Compound  System  Method  Remark  Result
amorphous gallium zinc oxide with an atomic Ga:Zn ratio of 5:1  Ga atom (bonded to 4 O; 2.15 Å from the defect) at an O vacancy (charge +2; the missing O was bonded to 2 Ga and 1 Zn; nearest metals Ga at 2.1 Å, Ga at 2.5 Å, Zn at 2.6 Å, Ga at 2.9 Å and Ga at 3.3 Å)  HSE06 on r²SCAN geometries  such values missed their lab check; a learned potential made the glass; includes a lasting rearrangement of the glass  ⁷¹Ga quadrupolar coupling constant C_Q -8.6 MHz
amorphous Ga2O3  Ga atom (bonded to 5 O; to 4 O without the defect; 3.72 Å from the defect) at interstitial H (charge -1; as H on metal; nearest metals Ga at 1.5 Å, Ga at 2.6 Å, Ga at 3.4 Å, Ga at 3.4 Å and Ga at 3.5 Å)  HSE06 on r²SCAN geometries  such values missed their lab check; a learned potential made the glass; usually not the lowest form at this charge  ⁷¹Ga quadrupolar coupling constant C_Q 20.1 MHz
amorphous indium gallium oxide with an atomic In:Ga ratio of 1:1  Ga atom (bonded to 4 O at 1.82 to 1.84 Å), defect-free, melt-quenched sample 6  HSE06 on r²SCAN geometries  such values missed their lab check; a learned potential made the glass  ⁷¹Ga quadrupolar coupling constant C_Q 11.7 MHz
amorphous indium gallium oxide with an atomic In:Ga ratio of 2:1  Ga atom (bonded to 4 O; 2.44 Å from the defect) at an O vacancy (charge +2; the missing O was bonded to 2 In and 1 Ga; nearest metals In at 2.0 Å, In at 2.1 Å, Ga at 2.4 Å, In at 2.9 Å and Ga at 3.4 Å)  HSE06 on r²SCAN geometries  such values missed their lab check; a learned potential made the glass; includes a lasting rearrangement of the glass  ⁷¹Ga quadrupolar coupling constant C_Q 18.1 MHz
amorphous indium gallium zinc oxide with an atomic ratio of In:Ga:Zn = 2:3:1  Ga atom (bonded to 5 O; to 4 O without the defect; 2.49 Å from the defect) at interstitial H (charge -1; as a hydroxyl; nearest metals In at 2.3 Å, Ga at 2.5 Å, Ga at 2.6 Å, Ga at 2.7 Å and Zn at 3.0 Å)  LAK on r²SCAN geometries  such values missed their lab check; a learned potential made the glass; metals trap two of the electrons, and in HSE06 such forms are almost never as stable as charge +1; includes a lasting rearrangement of the glass  ⁷¹Ga quadrupolar coupling constant C_Q -8.2 MHz
amorphous gallium zinc oxide with an atomic Ga:Zn ratio of 2:1  Ga atom (bonded to 5 O; 3.78 Å from the defect) at an O vacancy with one H 3.5 Å away (charge -1; as H on metal; the missing O was bonded to 2 Ga and 1 Zn; the metals nearest to the vacant site are Ga at 1.3 Å, Ga at 1.8 Å, Zn at 2.1 Å, Ga at 3.2 Å and Ga at 3.5 Å)  r²SCAN  such values missed their lab check; a learned potential made the glass; metals trap two of the electrons  ⁷¹Ga quadrupolar coupling constant C_Q 16.2 MHz; quadrupolar asymmetry 0.75
amorphous In-Ga oxide (In:Ga = 1:5)  Ga atom (bonded to 4 O; 3.83 Å from the defect) at an O vacancy holding one H (charge +1; as H on metal; the missing O was bonded to 1 In and 2 Ga; nearest metals Ga at 1.7 Å, In at 2.1 Å, Ga at 2.3 Å, Ga at 3.2 Å and Ga at 3.4 Å)  r²SCAN  such values missed their lab check; a learned potential made the glass  ⁷¹Ga quadrupolar coupling constant C_Q -24.5 MHz; quadrupolar asymmetry 0.30
amorphous gallium zinc oxide with an atomic Ga:Zn ratio of 1:1  Ga atom (bonded to 4 O; 3.68 Å from the defect) at interstitial H (charge -1; as H on metal; nearest metals Zn at 1.7 Å, Zn at 1.7 Å, Zn at 2.8 Å, Zn at 3.1 Å and Ga at 3.2 Å)  LAK on r²SCAN geometries  such values missed their lab check; a learned potential made the glass; usually not the lowest form at this charge  ⁷¹Ga quadrupolar coupling constant C_Q 16.6 MHz
amorphous indium gallium oxide with an atomic In:Ga ratio of 1:2  Ga atom (bonded to 6 O at 1.94 to 2.08 Å), defect-free, melt-quenched sample 3  HSE06 on r²SCAN geometries  such values missed their lab check; a learned potential made the glass  ⁷¹Ga quadrupolar coupling constant C_Q 9.1 MHz
amorphous indium gallium zinc oxide with an atomic ratio of In:Ga:Zn = 3:2:1  Ga atom (bonded to 5 O; 2.49 Å from the defect) at interstitial H (charge -1; as a hydroxyl; nearest metals Ga at 2.5 Å, In at 2.7 Å, In at 2.9 Å, In at 2.9 Å and In at 3.0 Å)  HSE06 on r²SCAN geometries  such values missed their lab check; a learned potential made the glass; it may ionize in a larger cell; metals trap two of the electrons, and in HSE06 such forms are almost never as stable as charge +1; includes a lasting rearrangement of the glass  ⁷¹Ga quadrupolar coupling constant C_Q -13.5 MHz
amorphous indium gallium zinc oxide with an atomic ratio of In:Ga:Zn = 1:4:1  Ga atom (bonded to 6 O; 2.85 Å from the defect) at interstitial H (charge +1; as a hydroxyl; nearest metals Zn at 2.5 Å, Ga at 2.6 Å, In at 2.6 Å, Ga at 2.8 Å and Ga at 2.8 Å)  LAK on r²SCAN geometries  such values missed their lab check; a learned potential made the glass; includes a lasting rearrangement of the glass  ⁷¹Ga quadrupolar coupling constant C_Q 16.6 MHz
amorphous In-Ga-Zn oxide (In:Ga:Zn = 1:3:2)  Ga atom (bonded to 4 O; 3.55 Å from the defect) at interstitial H (charge +1; as a hydroxyl; nearest metals Zn at 2.2 Å, Zn at 2.4 Å, In at 2.6 Å, Zn at 2.6 Å and Ga at 2.9 Å)  HSE06 on r²SCAN geometries  such values missed their lab check; a learned potential made the glass  ⁷¹Ga quadrupolar coupling constant C_Q -14.0 MHz